DFT results

otherwise H-covered Si(001)-2×1, reaction GeH3CH3(g) → GeH2CH3* + H* (dissociative adsorption) at the two atoms of one dimer (bare Si and bare Si), 2.36 nm² cell
functional: rev-vdW-DF2//r²SCAN+rVV10
remark: not checked against measurements
adsorption energy of the reactant before it reacts (negative values mean binding): -0.48 eV
reaction energy from separated reactants to product: -2.36 eV

a-SiO₂ with 4.1 OH/nm², reaction O-H* + SiH4 → O-SiH3* + H2 (first ligand exchange), 1.45 nm² cell
functional: HSE06-D3(BJ)//r²SCAN+rVV10
remark: not checked against measurements; one patch of a glass that a learned potential made
adsorption energy of the reactant before it reacts (negative values mean binding): -0.41 eV
reaction energy ΔE, separated reactants → separated products: -0.78 eV
E_rxn at the most stable site found (separated products vs. separated reactants): -0.96 eV
energy of reaction from isolated reactants to adsorbed products, before any product desorbs: -0.84 eV
product desorption energy: 0.05 eV

otherwise H-covered Si(110), reaction B2H6(g) → BH3* + BH3(g) (dissociative adsorption) at two bonded surface atoms (bare Ge and bare Ge), 1.25 nm² cell
functional: rev-vdW-DF2//r²SCAN+rVV10
remark: not checked against measurements
adsorption energy of the reactant before it reacts (negative values mean binding): -0.28 eV
reaction energy ΔE, separated reactants → separated products: 1.07 eV
E_rxn at the most stable site found (separated products vs. separated reactants): 0.99 eV